DFT results

ZnBeTe2 (zinc beryllium telluride) (P-4m2), (210) face by r²SCAN => γ_surf 0.52 J/m^2
TiV(PO4)2 (C2/m) by r2SCAN+U => maximum local magnetic moment 1.52 Bohr magnetons, μ_0M_s 0.00 T
Ba2Ta2O7 (barium tantalum oxide) (Cmcm) by an optimally tuned hybrid (PBE-based) => tuned short-range Hartree–Fock exchange fraction 24.9 %, WF spread Ω for the orbital used to tune the hybrid 1.43 Å²
Hf2O (Pnnm), (011) surface by r²SCAN => γ_surf 1.91 J/m^2